DFT results

triclinic silver dimolybdate, Hg_Ag (5-fold site), site fraction 1/8 by r2SCAN (remark: doubtful) -> net μ_spin per cell 0.992 μB
IrBa2O3 (Immm, orthorhombic), (001) surface plane, 13.3 Å slab by r2SCAN -> surface energy per unit area 0.54 J/m^2
MnNi2Al3 (P4/mmm), Hg substituting for Al (13-fold site), 1 in 12 by LDA -> density of states within about 0.4 eV of the Fermi energy 0.517 states/eV per atom, spin polarisation near the Fermi level -6.85 %, net μ_spin per cell 11.02 μB, highest spin magnetic moment among all atomic sites 2.966 μB
HfSrB2C2 (P-3m1, trigonal), P_C, site fraction 1/8 by LDA -> density of states within about 0.4 eV of the Fermi energy 0.250 states/eV per atom
Pb2ScNaO6 (R3, rhombohedral), neutral Sc_i, 30-atom host supercell by HSE06 -> calculated max. energy gap near E_F 1.200 eV, calculated ε(lowest unoccupied) − ε(highest occupied) 0.000 eV
AcKCl4 (P4/mmm, tetragonal), Cs_K, site fraction 1/4 by PET-OMat-S (machine-learned potential) -> substitutional energy 0.11 eV
Cd4Mg3S6Se (Cm, monoclinic), neutral Va_Cd (site 4 of 4), 28-atom host supercell by PBEsol (remark: doubtful: the moment doesn't fit the electron count, so bands are partly filled on this k-mesh) -> net μ_spin per cell 0.553 μB, highest spin magnetic moment among all atomic sites 0.131 μB
Pt4Cu3Sn (I4/mmm), (100) surface, 8.0 Å film by HSE06 (remark: doubtful) -> work function Φ 4.92 eV
ScRbTe2 (R-3m, rhombohedral) by r2SCAN -> lattice parameter along the a axis 4.332 angstrom, c 25.34 angstrom
LaPtPdAl2 (P4/nmm), (100) surface, 6.5 Å film by optB88-vdW -> work function Φ 3.89 eV
AlCuAg (I4mm, tetragonal), (100) surface plane, 4.7 Å slab by LDA (remark: doubtful: it includes the strain energy of another functional's geometry) -> surface energy per unit area 1.60 J/m^2
In2PdLa (Cmcm, orthorhombic), (001) surface plane, 7.5 Å slab by r2SCAN+D3(BJ)+SOC (remark: doubtful: it includes the strain energy of another functional's geometry) -> surface energy per unit area 1.33 J/m^2